DFT results

Q: What does DFT-r2SCAN give for the (110) surface of Sc2RuNi [P4/mmm] (11.2 Å film)?
A: The avg. NN distance r_NN is 2.672 Å, the film thickness t from the outermost nuclear positions is 9.044 Å and the minimum distance between any two atoms is 2.575 Å.

Task: estimate the SevenNet-0 (machine-learned potential) result for Br substituting for F in Rb2CaZnF6 [Fm-3m] (1 in 24).
Answer: substitution energy 3.19 eV

Task: estimate the DFT-r2SCAN result for nitrogen at the oxygen position (NO) in Cl2 Cu2 O1 [Fddd] (sublattice concentration 1/6).
Answer: length of lattice vector a 7.753 Å, lattice constant b 9.457 Å, unit-cell edge length c 9.728 Å, mean distance between the dopant and its 4 nearest neighbours 1.929 Å and ΔV_atom/V_atom 0.325 %

Task: estimate the DFT-PBEsol result for the Fe1 Ge1 Mn1(010) surface [Pmmn] (3.8 Å thick).
Answer: vacuum work function 4.59 eV